Calculated properties

- ordered Si0.5Sn0.5 (space group Pmna), (100) face, hydrogen-terminated film, 4.2 Å thick: DFT-HSE06 (remark: doubtful: it includes the strain energy of another functional's geometry) E_surf with the bulk solid and H2 molecules as reference states 0.188 J/m2